DFT results

With r²SCAN+rVV10, we obtain for the reaction O-In(acac)2* + H2O → O-In(OH)(acac)* + Hacac (co-reactant's ligand exchange; following O-H* + In(acac)3 → O-In(acac)2* + Hacac; the grafted In is bonded to one O and one OH of the surface) on α-cristobalite SiO2(101) slab with 4.9 single Si–OH groups per square nanometer of surface (simulation box cross-sectional area: 1.63 nm2) an energy of the slab's highest occupied state with respect to vacuum prior to reaction of -6.12 eV, a position of the initial slab's lowest empty electronic state relative to E_vac of -2.42 eV, an outward dipole moment of the cell at the transition state relative to the unreacted surface of 0.44 e Å and a net Hirshfeld charge on the reacting In centre at the saddle point of 0.66 e.

Calculations on the reaction O-H* + O-SiCl3* → (O)2SiCl2* + HCl (later ligand exchange; following O-H* + SiCl4 → O-SiCl3* + HCl; the grafted Si is bonded to two O of the surface) on hydroxylated m-HfO2(-111) surface with 2.3 nm⁻² terminal and 2.3 nm⁻² bridging OH (simulation box cross-sectional area: 1.31 nm2) with r²SCAN+rVV10 yield an energy of the slab's highest occupied state with respect to vacuum prior to reaction of -7.53 eV and a position of the initial slab's lowest empty electronic state relative to E_vac of -2.98 eV.

Calculations on the etch step (*Ge)(*GeH)2GeBr + HF(g) → (*Ge)(*GeH)GeBrF + *GeH2 (HF breaking the Ge-Ge chain bond) on Ge(110):H (1 H per top Ge) (simulation box with 1.36 nm² in-plane area) with r²SCAN+rVV10 (remark: its k-points omit Γ, so the gap may be too wide) yield an energy of the highest occupied state of the initial slab, referenced to vacuum of -5.20 eV and a lowest unoccupied orbital energy of the initial slab on the absolute vacuum scale of -3.10 eV.

Calculations on the etch step (*N)2SiF2 + HF(g) + H2O(g) → (*N)SiF3 + *NH + H2O(g) (HF breaking the Si-N back bond, with H2O as the proton's relay; once the site has reacted with 1 HF; the site also has a dative bond to *NH2) on β-Si3N4(0001) with 6.0 × 10¹⁴ OH/cm² and 6.0 × 10¹⁴ NH/cm² (simulation box with 1.50 nm² in-plane area) with r²SCAN+rVV10 (remark: one edge is a state of the slab's back; the surface is metastable, as it has a lower form) yield an energy of the highest occupied state of the initial slab, referenced to vacuum of -6.40 eV, a lowest unoccupied orbital energy of the initial slab on the absolute vacuum scale of -1.77 eV, a position of the slab's highest occupied electronic level after the step and loss of any gaseous product (vacuum level set to zero) of -6.21 eV and a vacuum-aligned lowest unoccupied level of the product slab, free of gaseous products of -1.58 eV.

With r²SCAN+rVV10, we obtain for the reaction SiH2(NHtBu)2 → SiH2(NHtBu)* + NHtBu* (dissociative adsorption) on bare α-Al2O3(0001) (simulation box cross-sectional area: 1.37 nm2) an energy of the slab's highest occupied state with respect to vacuum prior to reaction of -6.70 eV and a position of the initial slab's lowest empty electronic state relative to E_vac of -1.34 eV.